orthorhombic MoCrNiRh [Pmmm, #47] by r2SCAN => ⟨q_Bader⟩(Mo) 0.51 e, ⟨q_Bader⟩(Cr) 0.70 e, ⟨q_Bader⟩(Ni) -0.38 e, ⟨q_Bader⟩(Rh) -0.84 e